Calculated properties

amorphous SiO<sub>2</sub> (OH/Si = 1/6, modeled as Si<sub>36</sub>O<sub>75</sub>H<sub>6</sub>), one H2O molecule, most favorable site in one cell, center to nearest glass atom 2.56 Å before insertion, shortest contact after insertion 1.72 Å for O–H / rev-vdW-DF2 on r2SCAN+rVV10 geometries (remark: not checked against measurements; the glass is a bond-switching model) / solution energy (from the free gas, negative if bound): -0.66 eV
nitrogen incorporated in place of oxygen in an amorphous InGaZnO<sub>4</sub> network quenched at 270 kelvin per picosecond, on a fourfold-coordinated O site with Zn (1.87, 1.98 Å) and In (2.08, 2.22 Å) neighbors in the defect-free host / HSE06 (remark: a learned potential made the glass; not checked against measurements, and a related check on crystals missed; the RPA puts such levels lower in energy; one site in one model; includes a lasting rearrangement of the glass) / transition level below conduction band (+1/-1): 0.69 eV
isolated Te⁰–W⁰ atom pair, lowest-lying state found, central collision (b = 0), energy in the centre-of-mass frame / scalar-relativistic PBE0 (remark: not checked against measurements) / distance of closest approach (at 300 eV): 1.000 Å / distance of closest approach (at 1000 eV): 0.747 Å / distance of closest approach (at 3000 eV): 0.551 Å
Si (elemental silicon), nearest-neighbor S<sub>Si</sub>–N<sub>i</sub> pair, spin state with total moment 0 μB for defect charge +1 and 1 μB for defect charge 0 / r²SCAN (remark: depends on the cell's size; from an extrapolated curve; such barriers missed their lab check, and real ones can be far lower) / classical capture barrier from the configuration-coordinate curves (electron capture at charge +1): 0.00 eV